DFT-LDA run on V4NbZr in F-43m, scandium-for-zirconium substitution (Sc(Zr)), substituted fraction x = 1/4 (remark: doubtful: it includes the strain energy of another functional's geometry) finished: substitution energy = 0.7 eV
HSE06 hybrid DFT run on AgAuPd6 in P4/mmm finished: density of states within about 0.4 eV of the Fermi level = 0.751 states/eV per atom
r2SCAN meta-GGA run on NaKTeBr6 in P312, neutral interstitial lithium (Li(i)), 27-site supercell, all Δμ = 0 relative to the elemental phases finished: defect formation energy = -1.5 eV
r2SCAN+SOC run on Cu3Ni2Ru2 in R3m finished: density of states within about 0.4 eV of the Fermi level = 0.998 states/eV per atom
HSE06 hybrid DFT run on Rh6YSi4 in P-6m2, iron-for-rhodium substitution (Fe(Rh)) (4-fold site), substituted fraction x = 1/18 finished: density of states within about 0.4 eV of the Fermi level = 0.278 states/eV per atom
HSE06 hybrid DFT run on Bi2SnBa2 (001) in Immm, 10.2 Å slab (remark: doubtful: it includes the strain energy of another functional's geometry) finished: surface energy = 0.7 J/m²
DFT (PBEsol) run on NiCu3Pd4Mn in Fmm2 finished: volume = 13 Å³ per atom
PET-OMAD-S (machine-learned potential) run on ZrTiSi in I4/mmm finished: lowest optical phonon at the zone centre (negative if imaginary) = 133.5 cm⁻¹
r2SCAN+rVV10+SOC run on Al2Pd in Fm-3m, lead-for-aluminum substitution (Pb(Al)), substituted fraction x = 1/32 (remark: doubtful: it includes the strain energy of another functional's geometry) finished: substitution energy = 1.2 eV
MACE-MPA-0 (machine-learned potential) run on ZrTi2Nb3Ni9 in P1 finished: energy of mixing from Ti2Nb4Ni9 and Zr4Ti2Ni9 in the Cm structure = 0.249 meV/atom
DFT (PBEsol) run on ScPt2Si2 in P4/nmm, Ti substituting for Sc, 1 in 8 finished: density of states within about 0.4 eV of the Fermi level = 0.409 states/eV per atom
HSE06 hybrid DFT run on AlPtMo6 in P-4m2, neutral aluminum on the platinum site (Al(Pt)), supercell size: 32 atoms finished: density of states within about 0.4 eV of the Fermi level = 0.522 states/eV per atom
SevenNet-l3i5 (machine-learned potential) run on CsHO in Pnma finished: volume = 21 Å³ per atom
TASK run on Fe2Cu2Sr3As4 in P-3m1, lanthanum-for-strontium substitution (La(Sr)) (next to 6 As and 6 Cu), substituted fraction x = 1/9 finished: density of states within about 0.4 eV of the Fermi level = 0.334 states/eV per atom, spin polarisation near the Fermi level = -25.82 %, net spin moment of the cell = 21.32 μB, largest spin moment on one atom = 3.289 μB
HSE06 hybrid DFT run on GaZn8Ni6 (0001) in R-3, 9.7 Å slab finished: density of states within about 0.2 eV of the Fermi level = 0.412 states/eV per atom
HSE06+D3(BJ) run on ZrS3 in P2_1/m, tellurium-for-zirconium substitution (Te(Zr)), substituted fraction x = 1/8 finished: substitution energy = 6.7 eV
DFT (PBEsol) run on V2UO6 in P-31m (remark: doubtful) finished: density of states within about 0.4 eV of the Fermi level = 0.746 states/eV per atom, spin polarisation near the Fermi level = 86.16 %
r2SCAN meta-GGA run on L12 Pt3Mn in Pm-3m, arsenic-for-manganese substitution (As(Mn)), substituted fraction x = 1/8 finished: density of states within about 0.4 eV of the Fermi level = 0.665 states/eV per atom, spin polarisation near the Fermi level = 13.08 %, net spin moment of the cell = 33.98 μB, largest spin moment on one atom = 4.182 μB
HSE06 hybrid DFT run on Ho2CP2O2 in C2/m finished: net moment = 1.1 μB per atom
r2SCAN meta-GGA run on WTa7C4 in Pm, neutral carbon self-interstitial (C(i)), supercell size: 24 atoms finished: largest shift of a host atom = 0.124 Å
DFT (PBEsol) run on AgNi2Mg4Li2 in Cm finished: volume = 16 Å³ per atom
DFT (PBEsol) run on ordered In0.75Al0.25P0.5Sb0.5 in Cmm2, arsenic-for-antimony substitution (As(Sb)), substituted fraction x = 1/8 finished: substitution energy = -0.5 eV
PET-MAD-S 1.6 (machine-learned potential) run on NbIr3 in Pm-3m, Rh substituting for Ir, 1 in 24 finished: substitution energy = 0.1 eV
DFT (PBEsol) run on Y8GeSe3S3 in R-3m, neutral vacancy on the yttrium sublattice (V(Y)) (5-fold site), supercell size: 30 atoms finished: density of states within about 0.4 eV of the Fermi level = 0.420 states/eV per atom
DFT (PBEsol) run on MnCaOS in Cmc2_1, neutral manganese self-interstitial (Mn(i)), 32-site supercell, all Δμ = 0 relative to the elemental phases (remark: not the ground state) finished: defect formation energy = 2.9 eV
r2SCAN meta-GGA run on Cu4Y4O4Se3S in I4mm finished: hole mass (harmonic mean over directions) = 0.716 m_e, energy of mixing from YCuOSe and YCuOS in the P4/nmm structure = 1.227 meV/atom
HSE06 hybrid DFT run on Re7U4Si6 in Im-3m, zinc-for-silicon substitution (Zn(Si)), substituted fraction x = 1/12 finished: density of states within about 0.4 eV of the Fermi level = 0.491 states/eV per atom
BEEF-vdW run on In5Sn in R32 (remark: doubtful: it includes the strain energy of another functional's geometry) finished: energy of formation = 0.1 eV per atom
HSE06 hybrid DFT run on ordered K0.5Na0.5GeAs (11-20) in P3m1, 3.8 Å slab finished: calculated smallest direct gap = 1.556 eV
HSE06 hybrid DFT run on Cu2Pd3W (110) in P4/mmm, 7.8 Å slab (remark: doubtful: it includes the strain energy of another functional's geometry) finished: surface energy = 1.8 J/m²
DFT-LDA run on CoPTe (001) in P2_13, 5.8 Å slab (remark: doubtful: the gap is so narrow that the bands may be crossed or inverted) finished: calculated smallest direct gap = 0.093 eV
r2SCAN+SOC run on NiSi in Pmmn, bismuth-for-silicon substitution (Bi(Si)), substituted fraction x = 1/16 (remark: doubtful: it includes the strain energy of another functional's geometry) finished: substitution energy = 3.9 eV